| formula | space group | theory | remark | result |
|---|---|---|---|---|
| Ba2Cu15Zn2 | R-3m | r²SCAN | - | Ba 5p PDOS per atom integrated over occupied states 6.0; occupied Ba 5p band center relative to the Fermi level -13.48 eV; Cu 3d PDOS per atom integrated over occupied states 9.8; occupied Cu 3d band center relative to the Fermi level -3.15 eV; Zn 3d PDOS per atom integrated over occupied states 10; occupied Zn 3d band center relative to the Fermi level -7.77 eV |
| C20H14F2O3 | P-1 | r2SCAN+rVV10 | - | C 2p PDOS per atom integrated over occupied states 2.7; DOS-weighted average of E − E_VBM over occupied C 2p states -5.05 eV; H 1s PDOS per atom integrated over occupied states 0.7; DOS-weighted average of E − E_VBM over occupied H 1s states -5.79 eV; O 2p PDOS per atom integrated over occupied states 4.4; DOS-weighted average of E − E_VBM over occupied O 2p states -4.46 eV |
| ScNb5Mo6 | Immm | r²SCAN | - | real part of the relative permittivity at 633 nm -4.0; imaginary part of the dielectric constant at a wavelength of 633 nm 19 |
| Cr5Ir | P4/mmm | r²SCAN | metallic, and in good metals electrons carry most of the heat | B/G 1.13; P-wave velocity VP 5.36 km s⁻¹; speed of sound (transverse waves) 3.42 km s⁻¹; mean acoustic wave velocity 3.76 km s⁻¹; Debye temperature 474 K; theoretical minimum κL 1.2 W m⁻¹ K⁻¹ |